First-principles data

compound & space group & system & method & remark & result \\
\hline
reaction H₂O + SiF₃(OHf(OH)₃) → SiF₃(OH) + Hf(OH)₄ in aqueous solution & - & undissociated molecules at 1 mol/L in pure water, no explicit solvent & r2SCAN-D4/SMD//B3LYP-D4 & checked against only a few measurements & Gibbs energy of reaction at 25 °C 26.3 kJ/mol \\
4H-silicon carbide & - & vanadium-for-Si substitution paired with a Ge-for-Si substitution, 4H polytype, charge 0, spin 1/2, on the hexagonal site of Si and the quasi-cubic site of Si, about Cs symmetry, nucleus: Ge with 4 C at 1.95 to 1.97 Å, part of the defect, 3.14 Å from the atom with the most spin & r2SCAN on HSE06 geometries & the isotropic part lacks core polarization & isotropic ⁷³Ge hyperfine coupling a -0.48 MHz; axial ⁷³Ge hyperfine coupling b (A∥ = a + 2b) 0.22 MHz \\
anatase titanium dioxide & - & F-for-O substitution paired with an Al-for-Ti substitution, charge +1, spin 1/2, about C1 symmetry, nucleus: Ti with 6 O at 1.88 to 2.28 Å, 2.28 Å from the atom with the most spin & PBEsol on HSE06 geometries & a lower, rearranged state exists & isotropic ⁴⁷Ti hyperfine coupling a 1.59 MHz; axial ⁴⁷Ti hyperfine coupling b (A∥ = a + 2b) -0.06 MHz; quadrupole coupling eQVzz/h of ⁴⁷Ti 22.7 MHz; net spin on the atom (in its Voronoi cell) -0.011 electrons \\
substitutional Ni at the Σ5(210)[001] symmetric tilt grain boundary in fcc Cu & - & one Ni atom per 0.14 nm² of boundary, pulled along its normal at 0 K with the lateral lattice held, 30-site bicrystal 3.6 Å across at its narrowest with boundaries 12 Å apart & DFT (r2SCAN) & not checked against measurements; the boundary hardly binds this guest, so it's unlikely to reach this coverage; usually a few % past an instability & ideal tensile strength (the highest normal stress) 19.0 GPa \\
tantalum nitride & #189 & diffusion of interstitial F, on the way F takes a site of N and pushes that atom out, in the fastest direction, nearly isotropic, under 1 bar of F2, as if the solution stayed dilute and no compound formed & r2SCAN+rVV10 + harmonic transition-state theory on rescaled r2SCAN geometries and vibrations & not checked against measurements; a lower path may have been missed; beyond the dilute limit, so only a formal value & log10 of the permeability in atoms/(m s) (100 °C) -27.2; log10 of the permeability in atoms/(m s) (400 °C) -7.0; log10 of the permeability in atoms/(m s) (800 °C) 2.5 \\
ferroelectric Pca2_1 Hf₀.₅Zr₀.₅O₂(001) film sandwiched between Mo(110) electrodes under short-circuit conditions & - & 8 cation planes thick, ordered alloy, bcc Mo strained to fit the film, abrupt single-domain model, polarization counted from cubic fluorite, with Sc in place of all the outermost cations and 1/2 O removed for each outermost cation at its top interface, polarized away from the top interface & r2SCAN+rVV10 & not checked against measurements & out-of-plane zero-field polarization of the structure in the film's middle (counted from cubic fluorite) 44.1 μC/cm²; electric displacement field in the film's middle 41.4 μC/cm²; out-of-plane strain in the film's middle (relative to the bulk at the same in-plane lattice) 0.2 %; mean out-of-plane polar cation-anion offset in the bulk 0.29 Å \\
wurtzite GaN & P63mc & Mn on Ga's site next to interstitial N, charge +1, spin 2, about Cs symmetry, nucleus: Ga with 4 N at 1.94 to 1.96 Å, 3.17 Å from the atom with the most spin, mean of 2 alike & PBEsol on HSE06 geometries & a state with opposed spins is lower; not HSE06's ground state & quadrupole coupling eQVzz/h of ⁶⁹Ga 6.79 MHz; net spin on the atom (in its Voronoi cell) 0.012 electrons \\
defect complex of W_Zn and H near the interface of amorphous Al₂O₃ on amorphous InGaZn₄O₇ & - & 0.0 Å into the amorphous Al2O3 from interface 1 & HISS & one site in one model; the glass itself may hold the carrier; the passivant doesn't stay bonded at the defect; includes a wider rearrangement of the stack; its depth differs with its charge; the same calculation in HSE06 missed its lab check & transition level above valence band of amorphous InGaZn4O7 (+3/+2) 3.38 eV \\
diffusion of the pair of substitutional S and a vacancy on Si sites in bulk C54 TiSi2 & - & - & RPBE & the same calculation in r2SCAN missed its lab check & migration barrier 0.89 eV \\
gaseous NI2 & - & name: nitrogen diiodide & binary-encounter-Bethe (BEB) theory on G0W0 levels//ωB97X-D3(BJ) & this method missed its lab check & peak total electron-impact ionization cross section 12.6 Å² \\
gas-phase protolysis Co(acac)2 + HN(CH3)2 → Co(N(CH3)2)(acac) + Hacac & - & Hacac: acetylacetone (enol), acac: acetylacetonate & PBE0-D3(BJ)//ωB97X-D3(BJ) & the same calculation in ωB97M-V missed its lab check on transition metals' reaction enthalpies & reaction enthalpy at 298 K 144.3 kJ/mol \\
amorphous indium gallium zinc oxide with an atomic ratio of In:Ga:Zn = 2:3:1 & - & Ga atom (bonded to 4 O; 3.16 Å from the defect) at interstitial H (charge +1; as a hydroxyl; nearest metals Ga at 2.5 Å, In at 2.6 Å, Ga at 2.7 Å, In at 2.9 Å and Ga at 2.9 Å) & LAK on r2SCAN geometries & such values missed their lab check; a learned potential made the glass & quadrupole coupling C_Q of ⁷¹Ga 20.0 MHz \\
HN(CH₃)₂ on the (001) face of Al/Cu-terminated η2-CuAl in the b < c < a setting & - & - & detailed balance with unit sticking on RPBE//rev-vdW-DF2 & the same calculation in rev-vdW-DF2 missed its lab check on binding energies & log10 of the desorption rate constant in s⁻¹ (200 °C) 10.8; log10 of the desorption rate constant in s⁻¹ (300 °C) 11.8; log10 of the desorption rate constant in s⁻¹ (400 °C) 12.5 \\
yttrium oxide & #206 & bixbyite-type structure, in tension along [100], other stresses relaxed & RPBE & - & true tensile stress (at 1% tensile strain) 1.42 GPa; true tensile stress (at 2.5% tensile strain) 3.66 GPa; true tensile stress (at 5% tensile strain) 7.67 GPa; true tensile stress (at 7.5% tensile strain) 11.9 GPa; true tensile stress (at 10% tensile strain) 16.3 GPa; true tensile stress (at 12.5% tensile strain) 20.7 GPa \\
hydroxylated monoclinic HfO2(001), with 7.6 bridging OH per nm², after adding 7.6 HF per nm² & - & one impact of a neutral 50 eV Ar atom, incident along the normal, aimed at a point 0.1 Å from the highest Hf atom, on a line that passes 0.70 Å from F at the top and 1.99 Å from H at the top, slab at 0 K, depths below the host's highest atom, negative above it & r2SCAN molecular dynamics & the total energy wasn't well conserved; one trajectory, not a mean & kinetic energy of the slab (at 26.4 fs) 20.17 eV; kinetic energy of the slab (at 41.7 fs) 25.63 eV; kinetic energy of the slab (at 66.4 fs) 20.81 eV; kinetic energy of the slab (at 91 fs) 19.83 eV; kinetic energy of the slab (at 112.7 fs) 19.72 eV; kinetic energy of the slab (at 134.3 fs) 18.52 eV \\
interstitial O near SiO₂ on polar Al₀.₂₅Ga₀.₇₅N faces & - & 0.4 Å into the amorphous SiO2 from interface 2, the N face, (000-1), of Al0.25Ga0.75N against SiO2, bonded to 1 N + 1 Si at charge +1, bonded to 1 Al + 1 Ga + 1 Si at charge -2 & DFT (r2SCAN) & one site in one model; not converged with the cell's size; the same calculation in HSE06 missed its lab check & transition level above valence band of Al0.25Ga0.75N (0/-2) 2.46 eV \\